Computed values

| crystal | method | molar enthalpy of reaction at 298 K [kJ mol⁻¹] |
|---|---|---|
| the gas-phase reaction SiF3N(CH3)2 → SiF3NCH3 + CH3 | optB88-vdW//PBE0-D3(BJ) | 355.1 |